{"compound": "a parallel bilayer of InSe sliding from AbbA BccB to AbbA CaaC stacking", "system": "sites lettered from the bottom, anions in capitals", "method": "r2SCAN+rVV10", "remark": "not checked against measurements", "second-order 2D elastic constant C11 of a single sheet [N/m]": 59.9, "second-order 2D elastic constant C12 of a single sheet [N/m]": 17.5}
{"compound": "parallel bilayer WS2 on the sliding pathway with initial state AbA BcB and final state AbA CaC", "system": "under a vertical pressure of 2 GPa, sites lettered from the bottom, anions in capitals", "method": "DFT-LDA", "remark": "not checked against measurements", "second-order 2D elastic constant C11 of a single sheet [N/m]": 158.4, "second-order 2D elastic constant C12 of a single sheet [N/m]": 32.1}
{"compound": "α-In2Se3 bilayer with inward-facing fourfold-coordinated sides along the AcBbA BcCaB → AcBbA CaAbC sliding path", "system": "under a vertical pressure of 1 GPa, sites lettered from the bottom, anions in capitals", "method": "optB86b-vdW", "remark": "not checked against measurements", "second-order 2D elastic constant C11 of a single sheet [N/m]": 67.0, "second-order 2D elastic constant C12 of a single sheet [N/m]": 26.5}